According to r2SCAN meta-GGA, TaNb2BiO10 [Amm2] has a lowest optical phonon at the zone centre (negative if imaginary) of 41.81 cm⁻¹.
According to DFT (PBEsol), half-Heusler ScPdSb [F-43m, No. 216] (+1.5% equibiaxial strain in (110)) has a lowest optical phonon at the zone centre (negative if imaginary) of 164.9 cm⁻¹.
At the MEAM (force field) level, tetragonal Fe8Co7Ni [P4/mmm, No. 123] shows a lowest optical phonon at the zone centre (negative if imaginary) of 61.40 cm⁻¹.
At the PET-OMAD-S (machine-learned potential) level, trigonal Si3C2Ge [P3m1, No. 156] shows a lowest optical phonon at the zone centre (negative if imaginary) of -121.8 cm⁻¹.
At the optB88-vdW level, NiSi2 [Fm-3m] shows a lowest optical phonon at the zone centre (negative if imaginary) of 299.4 cm⁻¹.
At the DFT (PBE) level, Pb4S3Se [R-3m] (-0.8% uniaxial strain along [0001]) shows a lowest optical phonon at the zone centre (negative if imaginary) of 30.38 cm⁻¹.
According to MACE-MPA-0 (machine-learned potential), delta-tungsten mononitride [P-6m2, No. 187] (ε = +1.5% along [11-20], all other strain components zero) has a lowest optical phonon at the zone centre (negative if imaginary) of 447.4 cm⁻¹.
According to PBE+D3(BJ), WMoSe4 [Pmmn] (+1% uniaxial strain along [010]) has a lowest optical phonon at the zone centre (negative if imaginary) of 25.97 cm⁻¹.
According to DFT (PBEsol), PdAu [R-3m] (+2.4% biaxial strain in the (0001) plane) has a lowest optical phonon at the zone centre (negative if imaginary) of 92.41 cm⁻¹.
According to PET-MAD-S 1.6 (machine-learned potential), HfGeN2 [P4/mmm] has a lowest optical phonon at the zone centre (negative if imaginary) of -227.6 cm⁻¹.
According to PET-OMAD-S (machine-learned potential), zinc-blende ZnS [F-43m, No. 216] (ε = +1.6% along [001], all other strain components zero) has a lowest optical phonon at the zone centre (negative if imaginary) of 269.7 cm⁻¹.
According to PET-OMAD-S (machine-learned potential), orthorhombic Al8PAs6Sb [Pmm2, No. 25] has a lowest optical phonon at the zone centre (negative if imaginary) of 72.85 cm⁻¹.